First-principles data

With r2SCAN, we obtain for the hexagonal OZr (10-11) surface (thickness t = 7.8 Å) a γ_surf of 1.69 J/m2. With revTPSS, we obtain for a neutral vacancy on the Ge sublattice (VGe) (site 2 of 5) in Ge5Si11 (P3m1) (Si-rich limit, 64-atom supercell) (remark: doubtful: it includes the strain energy of another functional's geometry) a defect formation enthalpy ΔH_f of 2.42 eV. With r2SCAN, we obtain for AgBiNi3Sn2 (Cm) a computed E_g of 0.00 eV. With PBEsol, we obtain for the (111) surface of Hf6In2S (Fm-3m) (21.0 Å film) a computed E_g of 0.00 eV. With HSE06, we obtain for Al2As3Ga (Cmc21) a formation energy per atom of -0.56 eV per atom. With PBEsol, we obtain for W3Mo3Ru7 (R3m) a density of states N(E) averaged over approximately E_F ± 0.4 eV of 1.006 states/eV per atom. Calculations on the Ga2InNi2 (0001) surface (P-3m1) (thickness t = 9.7 Å) with LDA (remark: doubtful: it includes the strain energy of another functional's geometry) yield a γ_surf of 1.60 J/m2. With HSE06, we obtain for Ga replacing Fe (GaFe) in Cs4FeO3 (P-1) (1 of 4 replaced) a substitution energy of 0.46 eV. With PBEsol+DMFT, we obtain for Zn replacing Al (ZnAl) in L21 AlCu2Ti (1 of 8 replaced) a maximum long-time d-shell magnetic moment in the paramagnetic phase of 0.136 μB and a largest instantaneous d-shell moment m_inst of 1.669 μB. Calculations on Ti replacing Ge (TiGe) in perovskite GeO3Zn (Pnma) (1 of 8 replaced) with r2SCAN yield a substitution energy of -4.66 eV. Calculations on a neutral Sc antisite on the Sr site (ScSr) in BaO6Sc2Sr2 (I4/mmm) (33-atom simulation cell) with PBEsol (remark: doubtful: the moment doesn't fit the electron count, so bands are partly filled on this k-mesh) yield a cell spin magnetic moment of 0.625 μB and a largest atomic spin magnetic moment of 0.021 μB. Calculations on SrGeN2 (I-42d) with HSE06 yield a unit-cell edge length a of 5.621 Å, a length of lattice vector c of 7.247 Å, a mass density of 5.461 g/cm3, an average nearest-neighbor distance ⟨d_NN⟩ of 2.049 Å and a shortest interatomic contact of 1.869 Å. With HSE06, we obtain for a neutral native Cu interstitial (Cu(i)) in CaCu2F8Sr (I-4) (24-atom simulation cell) a computed maximum gap around the Fermi energy of 2.056 eV, a computed gap between the highest occupied and lowest unoccupied levels of 0.167 eV, a cell spin magnetic moment of 3 μB and a largest atomic spin magnetic moment of 0.834 μB. Calculations on a neutral Se vacancy (site 1 of 2) in TiSn3S4Se4 (C2) (24-atom cell) with r2SCAN+D3(BJ) yield a computed gap between the highest occupied and lowest unoccupied levels of 0.000 eV. With HSEsol, we obtain for CdMgO4Zn2 (I-4m2) a computed smallest direct gap of 3.611 eV. Calculations on NSc2Sn2Ti2 (I4/mmm) with PBEsol yield a formation energy per atom of -1.07 eV per atom. With HSE06, we obtain for AuBe5-type Pt5U (remark: doubtful: it includes the strain energy of another functional's geometry) a formation energy per atom of -0.68 eV per atom. With r2SCAN, we obtain for the C2CrNb2W (1 1 0) surface (P4mm) (thickness t = 8.9 Å) an average nearest-neighbor distance ⟨d_NN⟩ of 2.060 Å, a film thickness (nucleus to nucleus) of 6.991 Å and a shortest interatomic contact of 1.919 Å. Calculations on K4AuCl3 (Pm-3m) with TASK yield a computed maximum gap around the Fermi energy of 6.105 eV and a computed gap between the highest occupied and lowest unoccupied levels of 6.105 eV. Calculations on Li2MgSSe3Zr (Pm) with PBEsol yield a formation energy per atom of -1.35 eV per atom. Calculations on ClO3ScSr2 (P4/nmm) with MACE-MPA-0 (machine-learned potential) yield a wavenumber of the lowest-lying optical phonon at the Brillouin zone centre (negative if imaginary) of 21.69 cm⁻¹. Calculations on Zn replacing Cu (ZnCu) in AsCuPd6 (C2/m) (1 of 4 replaced) with r2SCAN yield a unit-cell edge length a of 5.819 Å, a cell parameter along the b axis of 5.820 Å, a length of lattice vector c of 7.465 Å, an average bond length at the dopant site (12 nearest neighbors) of 2.697 Å and a ΔV/V (per-atom volumes) of 0.424 %. Calculations on a neutral Cu vacancy in CuFeI4 (C2) (36-atom cell) with PBEsol yield a mean outward relaxation of the nearest neighbours around the defect of -0.017 Å and a maximum host-atom displacement of 0.080 Å. Calculations on the AuGaZr (11-20) surface (P-6m2) (thickness t = 8.7 Å) with r2SCAN yield a density of states N(E) averaged over approximately E_F ± 0.2 eV of 0.669 states/eV per atom. With PBEsol, we obtain for a neutral Hg-on-Te antisite (site 3 of 5) in Hg2Zn3Te5 (Cm) (30-atom cell, from the pure elements) (remark: doubtful: it relaxed to a cell whose proportions differ from the given one's by over 8%) a defect formation enthalpy ΔH_f of 2.54 eV. With r2SCAN+SOC, we obtain for GePt2 (P31m) a density of states N(E) averaged over approximately E_F ± 0.4 eV of 0.218 states/eV per atom. With PBEsol, we obtain for the (010) surface of Sc4BBr3Cl2 (C2/m) (5.4 Å film) a density of states N(E) averaged over approximately E_F ± 0.2 eV of 0.714 states/eV per atom. Calculations on CoGa5U (P4/mmm) with PBEsol yield a density of states N(E) averaged over approximately E_F ± 0.4 eV of 0.931 states/eV per atom. Calculations on a neutral vacancy on the Al sublattice (VAl) (site 5 of 6) in Al8AsP7 (Amm2) (32-site supercell, all Δμ = 0 relative to the elemental phases) with PBEsol (remark: doubtful: the cell, or its vacuum, may be too small for this result) yield a defect formation enthalpy ΔH_f of 4.16 eV. With HSE12, we obtain for the Ag4Al5 (1 0 0) surface (P-1) (thickness t = 4.0 Å) a vacuum work function of 4.21 eV. With vdW-DF2, we obtain for BeCdSn4Te8Zn2 (P-1) a computed E_g of 0.00 eV. With mBEEF, we obtain for AuBi2Sn (Pmmn) a density of states N(E) averaged over approximately E_F ± 0.2 eV of 0.456 states/eV per atom.